First-principles data

According to DFT-r2SCAN, ordered Sc₀.₆In₀.₂Al₀.₂N (Cm) (+1.2% equibiaxial strain in (100)) has a mean electron mass of 0.48 m_e.

At the DFT (LDA) level, CsPbBr₃ (Amm2) (uniaxial strain ε = -1.2% along [010]) shows a mean electron mass of 0.21 m_e.

According to GLLB-SC, Ga₂BP₃ (Imm2) has a mean electron mass of 0.35 m_e.

At the DFT-PBE level, MgAl₂ZrO₆ (R32) shows a mean electron mass of 0.66 m_e.